Simulation summary

Compound  Case  Method  Remark  Ru 3d5/2 core-level binding energy relative to E<sub>F</sub> (calibrated against one experimental peak) [eV]  ΔBE(Ru 3d5/2) vs. the substrate peak [eV]  Ru 3d5/2 BE shift from the substrate line (initial-state part only) [eV]  ΔBE_final(Ru 3d5/2) vs. substrate peak [eV]
0.25 ML O(hcp)/Ru(0001)-(2×2)  surface Ru atom (bonded to 9 Ru, and to F of the adsorbate; 1.2 Å below the adsorbate-free surface's top heavy atom; one of 2 alike) beside intact adsorbed SF4, surface coverage 0.99 nm⁻²  r2SCAN ΔSCF on r2SCAN+rVV10 geometries  its lab check passed, but had no case like this; at best metastable, as a reacted form is lower; a bond of the surface opens  279.57  -0.43  -0.36  -0.07